Computed values

r2SCAN meta-GGA run on Be5Zn in P6/mmm, keeping the Be5Sc lattice finished: electronic density of states near the Fermi level (within about 0.2 eV) = 0.201 states/eV per atom
DFT-LDA run on L12-ordered CuPt3, [110], [001] shear strain component = +3.6% finished: electronic density of states near the Fermi level (within about 0.2 eV) = 0.777 states/eV per atom, mean Fermi velocity ⟨vF⟩ = 4.145 10⁵ m/s, E(ε) − E(0) = 7.005 meV per atom
PBE+rVV10L run on WReSe2Te2 in P3m1 finished: electronic density of states near the Fermi level (within about 0.2 eV) = 0.578 states/eV per atom
r2SCAN meta-GGA run on Ti2Ru3Al3 in P-4m2, -0.8% biaxial strain parallel to (100) finished: electronic density of states near the Fermi level (within about 0.2 eV) = 0.469 states/eV per atom
r2SCAN meta-GGA run on Ba2PdHgO4 in P4/mmm (remark: doubtful) finished: electronic density of states near the Fermi level (within about 0.2 eV) = 0.190 states/eV per atom
DFT (PBE) run on L12 Pd3Fe in Pm-3m finished: electronic density of states near the Fermi level (within about 0.2 eV) = 0.832 states/eV per atom, mean Fermi velocity ⟨vF⟩ = 2.884 10⁵ m/s, spin polarization near the Fermi level = -49.55 %, maximum site-projected spin moment = 3.264 Bohr magnetons; vs experiment: ordered moment = 2.86 μB (Cu3Au type, for Fe)
DFT (PBE) run on SnCd3Se2Te2 in P4mm, [110] axis strained uniaxially by +1.6% finished: electronic density of states near the Fermi level (within about 0.2 eV) = 0.248 states/eV per atom
DFT (PBEsol) run on KTiSe2 in R3m, -4.5% biaxial strain parallel to (0001) finished: electronic density of states near the Fermi level (within about 0.2 eV) = 0.585 states/eV per atom, mean Fermi velocity ⟨vF⟩ = 3.273 10⁵ m/s, maximum site-projected spin moment = 0.000 Bohr magnetons, E(ε) − E(0) = 20.89 meV per atom, mean in-plane stress σ∥ (positive = tensile) = -3.725 GPa
DFT (PBEsol) run on PdRu3Si2 in P-3m1, at 3 GPa finished: electronic density of states near the Fermi level (within about 0.2 eV) = 0.652 states/eV per atom
WC run on SnSF2 in P4/mmm finished: electronic density of states near the Fermi level (within about 0.2 eV) = 0.859 states/eV per atom, mean Fermi velocity ⟨vF⟩ = 1.698 10⁵ m/s
r2SCAN meta-GGA run on Ba2FeNbO6 in P4/mmm, [001] axis strained uniaxially by +1.2% (remark: not the ground state) finished: electronic density of states near the Fermi level (within about 0.2 eV) = 0.151 states/eV per atom, spin polarization near the Fermi level = -56.92 %, maximum site-projected spin moment = 3.791 Bohr magnetons, E(ε) − E(0) = 0.940 meV per atom, applied uniaxial stress (σ > 0 for tension) = 1.860 GPa
WC run on Ti4NbN5 in R-3m, [0001] axis strained uniaxially by -1.6% finished: electronic density of states near the Fermi level (within about 0.2 eV) = 0.428 states/eV per atom
vdW-DF-cx run on MoCo2B4 in Immm, +3% biaxial strain parallel to (010), zero out-of-plane strain finished: electronic density of states near the Fermi level (within about 0.2 eV) = 0.297 states/eV per atom, E(ε) − E(0) = 32.54 meV per atom, mean in-plane stress σ∥ (positive = tensile) = 19.85 GPa
DFT (PBEsol) run on Hg2ZnSe2Te in Immm finished: electronic density of states near the Fermi level (within about 0.2 eV) = 0.462 states/eV per atom
r2SCAN meta-GGA run on B2 ZnAu in Pm-3m finished: electronic density of states near the Fermi level (within about 0.2 eV) = 0.224 states/eV per atom
DFT (PBE) run on TaZn2 in Fd-3m finished: electronic density of states near the Fermi level (within about 0.2 eV) = 0.378 states/eV per atom
DFT (PBEsol) run on TiWSi in P3m1 finished: electronic density of states near the Fermi level (within about 0.2 eV) = 0.597 states/eV per atom, mean Fermi velocity ⟨vF⟩ = 2.152 10⁵ m/s, unscreened plasma energy averaged over polarisation directions = 2.134 eV, unscreened plasma energy in the basal plane = 2.009 eV, Drude ħω_p (c-axis component) = 2.362 eV, orientationally averaged ρλ figure of merit = 31.74 10⁻¹⁶ Ω m²
DFT (PBEsol) run on Fe4Co in Fmmm, [100] axis strained uniaxially by +3% (remark: doubtful) finished: electronic density of states near the Fermi level (within about 0.2 eV) = 1.006 states/eV per atom
r2SCAN meta-GGA run on Hf2SeTe3 in P3m1, on the lattice of Mo2SeTe3 finished: electronic density of states near the Fermi level (within about 0.2 eV) = 0.682 states/eV per atom
revPBE run on TaVCN in Pmm2, external pressure of 4 GPa finished: electronic density of states near the Fermi level (within about 0.2 eV) = 0.725 states/eV per atom, mean Fermi velocity ⟨vF⟩ = 2.604 10⁵ m/s
DFT (PBEsol) run on RuNi3Ge4 in Pm, +3.6% strain along [001], no Poisson relaxation finished: electronic density of states near the Fermi level (within about 0.2 eV) = 0.299 states/eV per atom, E(ε) − E(0) = 12.43 meV per atom, applied uniaxial stress (σ > 0 for tension) = 8.095 GPa
DFT (PBE) run on cubic CaRuO3 in Pm-3m, keeping the SrRuO3 lattice finished: electronic density of states near the Fermi level (within about 0.2 eV) = 0.359 states/eV per atom, spin polarization near the Fermi level = -20.62 %, maximum site-projected spin moment = 1.156 Bohr magnetons
r2SCAN meta-GGA run on HfTi2CN2 in P3m1, keeping the HfZr2CN2 lattice finished: electronic density of states near the Fermi level (within about 0.2 eV) = 0.428 states/eV per atom
AM05 run on NbMoAs2 in P-6m2 finished: electronic density of states near the Fermi level (within about 0.2 eV) = 0.705 states/eV per atom